DFT results

According to LAK ΔSCF on r2SCAN geometries, an O atom (neighbours Zn at 1.90 Å (which has 4 O), Zn at 1.95 Å (4 O), Zn at 1.99 Å (4 O), In at 2.25 Å (5 O); 2.86 Å from the defect) at interstitial H (charge -1; as H on metal; nearest metals In at 1.8 Å, In at 2.7 Å, Zn at 2.9 Å, In at 2.9 Å and Zn at 3.5 Å) in amorphous In-Zn-O with In:Zn = 1:1 (remark: not checked against measurements; a learned potential made the glass; the structure isn't a minimum in HSE06; usually not the lowest form at this charge; without the cell's charged background, about 0.2 eV higher per unit of positive charge) has a core-level O 1s binding-energy shift (relative to its element's mean in the defect-free film) of -0.09 eV.
According to r2SCAN ΔSCF on HSE06 geometries, an O atom (bonded to 3 Al at 1.74 to 1.88 Å; 2.5 Å from the defect's centre; 2.0 Å into the amorphous Al2O3 from the interface) at an O vacancy (charge +2; 0.1 Å into the amorphous Al2O3 from the interface) in a stack of a-HfO2 on a-Al2O3 (remark: atoms' shifts narrowly missed their lab check; one small model of the interface; includes a wider rearrangement of the stack; atoms move off their sites; a lower structure may be missing) has a core-level O 1s binding-energy shift (relative to the same atom without the defect) of 0.45 eV.
At the r2SCAN ΔSCF on r2SCAN+rVV10 geometries level, an O atom (in C9H17N2O3Ti; bonded to 2 O) of the adsorbed product of the step O-Ti(C5H5)(NMe2)2* + O3 → O-Ti(NMe2)2(C5H5O3)* (earlier: TiCp(NMe2)3 binds at O-H and loses NMe2 as HNMe2) on α-cristobalite SiO2(101) surface with 4.9 single silanol groups per nm² (at a coverage of 0.61/nm²) (remark: not checked against measurements; the product may have lower forms; less sure, as electrons probably drifted into a level that the hole pulls down) shows a core-level O 1s binding-energy shift (relative to O bonded to 2 O in gaseous O3) of -7.00 eV and a final-state (screening) part of the O 1s shift (relative to O bonded to 2 O in gaseous O3) of -2.48 eV.
At the LAK ΔSCF on r2SCAN geometries level, an O atom (neighbours Ga at 1.94 Å (which has 3 O), Zn at 1.95 Å (4 O), In at 2.04 Å (5 O); 2.61 Å from the defect) at an O vacancy with one H 2.1 Å away (charge -1; as H on metal; the missing O was bonded to 2 Ga and 1 Zn; the metals nearest to the vacant site are Ga at 1.4 Å, Ga at 1.4 Å, Zn at 1.9 Å, Ga at 3.8 Å and In at 3.8 Å) in reduced-density amorphous InGaZnO4 (ρ = 5.24 g cm⁻³) (remark: not checked against measurements; a learned potential made the glass; metals trap two of the electrons, and in HSE06 such forms are almost never as stable as charge +1; without the cell's charged background, about 0.2 eV higher per unit of positive charge) shows a core-level O 1s binding-energy shift (relative to its element's mean in the defect-free film) of -0.48 eV.
According to r2SCAN ΔSCF on HSE06 geometries, an O atom (bonded to 2 Zn at 1.87 to 1.96 Å and 1 In at 2.07 Å; 1.7 Å from the defect's centre; at the interface) at interstitial H (charge +1; 1.7 Å into the amorphous HfO2 from the interface) in a stack of a-HfO2 on a-InGaZnO4 (remark: atoms' shifts narrowly missed their lab check; one small model of the interface) has a core-level O 1s binding-energy shift (relative to the mean line inside the atom's own layer without the defect) of 0.33 eV.
At the r2SCAN ΔSCF level, an O atom (neighbours Ga at 1.83 Å (which has 4 O), Ga at 1.84 Å (4 O), Ga at 1.93 Å (4 O); 3.35 Å from the defect) at an O vacancy holding one H (charge +1; as H on metal; the missing O was bonded to 1 Ga and 2 Zn; nearest metals Zn at 1.7 Å, Zn at 2.0 Å, Ga at 2.9 Å, Ga at 3.0 Å and Ga at 3.4 Å) in amorphous Ga-Zn-O with Ga:Zn = 1:1 (remark: not checked against measurements; a learned potential made the glass; without the cell's charged background, about 0.2 eV higher per unit of positive charge) shows a core-level O 1s binding-energy shift (relative to its element's mean in the defect-free film) of 0.58 eV.
According to r2SCAN ΔSCF on HSE06 geometries, an O atom (bonded to 3 Al at 1.78 to 1.84 Å; 2.4 Å from the defect's centre; 5.3 Å into the amorphous Al2O3 from the other interface) at an O vacancy (charge 0; 5.1 Å into the amorphous Al2O3 from the interface) in a stack of amorphous Al2O3 on amorphous InGaZnO4 (remark: atoms' shifts narrowly missed their lab check; one small model of the interface) has a core-level O 1s binding-energy shift (relative to the mean line inside the amorphous Al2O3 without the defect) of 0.06 eV.
According to PBEsol ΔSCF on r2SCAN+rVV10 geometries, an O atom (bonded to C, and to Hf of the surface; accepting an H bond from O) of intact adsorbed acetylacetone (enol) on fluorinated monoclinic HfO2(001), with 7.6 bridging F per nm² (coverage 0.95 per nm²) (remark: not checked against measurements; one of several forms of this termination; the surface is metastable, as it has a lower form) has a core-level O 1s binding-energy shift (relative to O bonded to C in gaseous Hacac) of 1.01 eV.
At the LAK ΔSCF on r2SCAN geometries level, an O atom (neighbours Ga at 1.84 Å (which has 4 O), In at 2.12 Å (5 O), In at 2.13 Å (6 O), In at 2.47 Å (6 O); 2.4 Å from the defect) at an O vacancy holding one H (charge +1; as H on metal; the missing O was bonded to 3 In; nearest metals In at 2.0 Å, In at 2.1 Å, In at 2.3 Å, Zn at 2.8 Å and Ga at 3.3 Å) in In-Ga-Zn oxide (amorphous, 3:1:1 metal atomic ratio) (remark: not checked against measurements; a learned potential made the glass; includes a lasting rearrangement of the glass; without the cell's charged background, about 0.2 eV higher per unit of positive charge) shows a core-level O 1s binding-energy shift (relative to its element's mean in the defect-free film) of 0.46 eV.
According to r2SCAN ΔSCF, the O atom (of those within 4 Å) whose 1s level changes most at interstitial H (charge -1) in In-Ga-Zn oxide (amorphous, 2:1:3 metal atomic ratio) (remark: not checked against measurements; a learned potential made the glass; without the cell's charged background, about 0.2 eV higher per unit of positive charge; some sites aren't minima in HSE06; some sites include a lasting rearrangement of the glass; most sites probably have a lower form) has a core-level O 1s binding-energy shift (relative to its element's mean in the defect-free film, mean over the 3 sites where it's bonded to 1 In, 1 Ga and 1 Zn) of -0.51 eV, a core-level O 1s binding-energy shift (relative to its element's mean in the defect-free film, mean over the 3 sites where it's bonded to 1 In, 1 Ga and 2 Zn) of -0.13 eV and a core-level O 1s binding-energy shift (relative to its element's mean in the defect-free film, mean over the 3 sites where it's bonded to 1 In and 3 Zn) of 0.11 eV.
According to r2SCAN ΔSCF on HSE06 geometries, an O atom (bonded to 2 Si at 1.60 to 1.62 Å with an angle of 149°; 4.3 Å from the defect's centre; 4.2 Å into the amorphous SiO2 from the other interface) at interstitial H (charge -1; 5.3 Å into the amorphous SiO2 from the interface) in a stack of SiO2 on Si(001) under 1.5% in-plane biaxial tension (remark: atoms' shifts narrowly missed their lab check; one small model of the interface) has a core-level O 1s binding-energy shift (relative to the mean line inside the amorphous SiO2 without the defect) of -0.78 eV.
At the HSE06 ΔSCF level, an O atom (bonded to 3 Zr at 1.97 to 2.17 Å; 3.3 Å from the defect's centre; 1.5 Å into the amorphous ZrO2 from the interface) at an O vacancy (charge 0; 2.8 Å into the amorphous ZrO2 from the interface) in a stack of amorphous ZrO2 on amorphous SiO2 (remark: atoms' shifts narrowly missed their lab check; one small model of the interface; includes a wider rearrangement of the stack; atoms move off their sites) shows a core-level O 1s binding-energy shift (relative to the mean line inside the amorphous ZrO2 without the defect) of 0.06 eV.
According to LAK ΔSCF on r2SCAN geometries, an O atom (of a hydroxyl; neighbours In at 2.16 Å (which has 5 O), In at 2.29 Å (6 O), In at 2.46 Å (6 O); H at 0.972 Å; 0.97 Å from the defect) at interstitial H (charge +1; as a hydroxyl; nearest metals In at 2.7 Å, In at 2.7 Å, In at 2.7 Å, In at 3.2 Å and In at 3.2 Å) in amorphous In-Ga-Zn oxide (In:Ga:Zn = 10:1:1) (remark: a learned potential made the glass; the structure isn't a minimum in HSE06; without the cell's charged background, about 0.2 eV higher per unit of positive charge) has a core-level O 1s binding-energy shift (relative to its element's mean in the defect-free film) of 1.76 eV.
At the HSE06 ΔSCF on r2SCAN geometries level, an O atom (neighbours Ga at 1.91 Å (which has 5 O), In at 2.19 Å (6 O), In at 2.20 Å (5 O), In at 2.23 Å (5 O); 2.5 Å from the defect) at interstitial H (charge -1; as H on metal; nearest metals In at 1.8 Å, In at 2.2 Å, Zn at 2.8 Å, In at 3.2 Å and Ga at 3.4 Å) in amorphous In-Ga-Zn oxide (In:Ga:Zn = 3:2:1) (remark: not checked against measurements; a learned potential made the glass; usually not the lowest form at this charge; without the cell's charged background, about 0.2 eV higher per unit of positive charge) shows a core-level O 1s binding-energy shift (relative to its element's mean in the defect-free film) of -0.60 eV.
According to r2SCAN ΔSCF, a vanadium-for-Ge substitution in tetragonal GeO2 (charge +1, atom: O with 1 V at 1.85 Å and 2 Ge at 1.92 to 1.95 Å, 1.9 Å from the defect) (remark: such values missed their lab check; less sure, as charge may have moved towards the hole) has a core-level O 1s binding-energy shift (relative to the perfect crystal) of 0.15 eV and a final-state (screening) part of the O 1s shift (relative to the perfect crystal) of -0.66 eV.
At the r2SCAN ΔSCF level, the La–N complex (La_{Zr}–N_{O}) in baddeleyite (ZrO2) (charge 0, on the O site with 4 Zr at 2.15 to 2.27 Å, atom: O with 2 Zr at 1.99 to 2.10 Å and 1 La at 2.29 Å, 2.3 Å from the defect) (remark: such values missed their lab check) shows a core-level O 1s binding-energy shift (relative to the same site in the perfect crystal) of -0.41 eV, a core-level O 1s binding-energy shift (relative to the mean over O's sites in the perfect crystal) of -0.64 eV, an initial-state part of the O 1s shift (relative to the same site in the perfect crystal) of -0.41 eV and a final-state (screening) part of the O 1s shift (relative to the same site in the perfect crystal) of 0.00 eV.